* gas-phase ion-pair formation e⁻ + Hf(OMe)4(py) → Hf(OMe)3(py)⁺ + OCH3⁻ + e⁻, py: pyridine: r2SCAN-D4//ωB97X-D3(BJ) (remark: not checked against measurements) thermochemical threshold energy at 0 K 7.29 eV
* amorphous In-Ga-Zn oxide (In:Ga:Zn = 3:2:1), Ga atom (bonded to 4 O; to 5 O without the defect; 2.15 Å from the defect) at an O vacancy (charge 0; the missing O was bonded to 1 In and 2 Ga; nearest metals Ga at 1.5 Å, In at 1.9 Å, Ga at 2.2 Å, Ga at 3.4 Å and Ga at 3.5 Å): r²SCAN (remark: such values missed their lab check; a learned potential made the glass) quadrupole coupling C_Q of ⁷¹Ga -10.8 MHz, field-gradient asymmetry η 0.26
* (101) surface of α-cristobalite SiO2 with 4.9 Q³ silanols/nm², band of the O-H stretch of weakly hydrogen-bonded OH bonded to Si and Zn (one mode per cell) at the reacting site before the step Zn-O-H* + Hf(NMe2)4 → Zn-O-Hf(NMe2)3* + HNMe2 (earlier: ZnMe2 binds at O-H and loses Me as CH4, then H2O replaces the grafted group's Me with OH, releasing CH4), cell area 1.6 nm²: PBEsol (remark: such values missed their lab check in r2SCAN+rVV10) harmonic wavenumber 3498 cm-1
* SnF4(001), ligand transfer F* + BCl3 → Cl* + BFCl2, which hands Cl to a top Sn atom (originally bonded to 6 F; already with 1 Cl in place of as many F), 1.65 nm² cell: ωB97M-V//r2SCAN+rVV10 (remark: not checked against measurements) adsorption energy before reaction (negative if bound) -0.29 eV, reaction energy (from the separated reactants to the adsorbed products, before desorption) 0.34 eV, reaction energy (from the separated reactants to the separated products, in the surface's lowest form found) 0.04 eV
* AlSb (F-43m, cubic), under uniaxial tension along [110], all other stress components relaxed: r²SCAN true tensile stress (at 1% tensile strain) 0.86 GPa, true tensile stress (at 2.5% tensile strain) 2.03 GPa, true tensile stress (at 5% tensile strain) 3.84 GPa, true tensile stress (at 7.5% tensile strain) 5.43 GPa, true tensile stress (at 10% tensile strain) 6.81 GPa, true tensile stress (at 12.5% tensile strain) 8.00 GPa
* 3C-SiC, silver-on-silicon substitution, spin state with total moment 2 μB for defect charge -1 and 1 μB for defect charge -2: r²SCAN (remark: the spin is unsure; one charge would lose its carrier to a band; from an extrapolated curve; such values missed their lab check) relaxation energy (charge -1, from the geometry of charge -2) 0.23 eV, Huang Rhys factor (charge -1, from the geometry of charge -2) 3.4
* single O atom inserted into amorphous Ni50Zr50, average over simulation cells, without tunneling correction: RPBE + harmonic transition-state theory on rescaled r2SCAN geometries and vibrations (remark: not checked against measurements; a site's energy may be too low, if the glass itself settled; a most stable site has a host atom moved to another place, and a lower one may have been missed; for H in metallic glasses such barriers are mostly above the measured ones; a learned potential made the glass; may be off by several orders of magnitude) log10 of the diffusivity in m²/s (25 °C) -33.3, log10 of the diffusivity in m²/s (100 °C) -28.0, log10 of the diffusivity in m²/s (400 °C) -18.4
* HfO2 (amorphous, 6.7 surface F per nm²), C atom (bonded to O and 2 C; one of 2 alike) of intact adsorbed acetylacetone (enol), at a coverage of 0.84/nm²: r2SCAN ΔSCF on r2SCAN+rVV10 geometries (remark: not checked against measurements; one small patch, and a learned potential made the glass; the surface is metastable, as it has a lower form) initial-state part of the C 1s shift (relative to C bonded to O and 2 C in gaseous Hacac, C-O 1.25 Å, C-C 1.43 to 1.50 Å) 2.11 eV
* amorphous Al3O3N network, one N2 molecule, at one cell's bottleneck, in a ring of 5 Al, 2 N and 3 O atoms, centred 2.01 Å from the nearest atom of the undisturbed glass, closest contact N to O 2.15 Å: r2SCAN+rVV10 (remark: not checked against measurements; a learned potential made the glass; bonds of the glass change; for the intact gas, which may also react with the glass; the gas is partly an ion, which semilocal DFT favours; a lower path may be missing) barrier to permeation (highest point of the easiest path through the glass, relative to the free gas) 5.41 eV, barrier to diffusion (highest point of the easiest path through the glass, relative to the lowest site) 3.35 eV, zero-point correction to the barrier to permeation 0.08 eV
* H-passivated Si(110) (one H per top Si) with 3.2 per nm² of supplementary H, recoil ejection of SiH3 from the surface, T = 0 K, supercell area 1.25 nm², outward normal recoil of the whole SiH3 species, with its Si atom 0.91 Å deeper than the topmost atom and 1 Si–Si bond to the surface: r²SCAN (remark: on a coarse k-mesh that may miss the band edges) theoretical band gap of the slab (before the kick) 2.14 eV
* reaction Ru(Me-amd)2(CO)2* → Ru(Me-amd)(CO)2* + Me-amd* on Ru(10-15) precovered with 5.9 NH per nm², 1.69 nm² cell, Me-amd: N,N'-dimethylacetamidinate: harmonic transition-state theory on r2SCAN+rVV10//rev-vdW-DF2 (remark: the same calculation in rev-vdW-DF2 missed its lab check on clean surfaces' barriers; the layer rearranges into a higher form than its reference, and a lower one may exist; the search may have missed a lower arrangement of the layer; may be too fast, as any rise to the separated fragments isn't counted) log10 of the forward rate constant in s⁻¹ (200 °C) 8.9, log10 of the forward rate constant in s⁻¹ (300 °C) 9.6, log10 of the forward rate constant in s⁻¹ (400 °C) 10.0, log10 of the reaction probability per collision from the gas (300 °C, if the layer doesn't block it) 0.0
* Al(CH3CH(CH2)CH3)F2 on the Al-terminated Ni2Al3(10-11) surface: RPBE//rev-vdW-DF2 (remark: the same calculation in rev-vdW-DF2 missed its lab check) adsorption energy (negative if bound) -1.66 eV, formation energy (against Al(s), CH4(g), HF(g) and H2(g)) -1.06 eV